Formula; Case; Method; Remark; Result
slab model of the antipolar orthorhombic Pbca HfO2 (001) surface (free-standing, 6 cation layers); indexed on a 10.0 × 5.2 × 5.0 Å cell, bare, doped with 2 N for O and 1 O vacancy per 52 Å² cell, dopants in the middle layers; r2SCAN on r2SCAN+rVV10 geometries; "not checked against measurements; includes a rearrangement of a face"; "energy to dissolve nitrogen, consuming NH3 and producing H2O 3.220 eV per N; absolute change on doping in the vacuum-level difference between the two faces 2.31 eV"
free-standing Hf0.5Zr0.5O2 slab (parent phase: monoclinic P21/c, orientation: (-111), cation layers: 6); Hf and Zr in alternate planes, bare, doped with 1 N for O and 1 F for O per 44 Å² cell, dopants in the second cation layer; PBEsol on r2SCAN+rVV10 geometries; not checked against measurements; "N solution energy with HF and NH3 as sources and H2O as sink 1.444 eV per N; doping-induced change in the vacuum level difference (dopant-side surface minus opposite surface) 0.08 eV"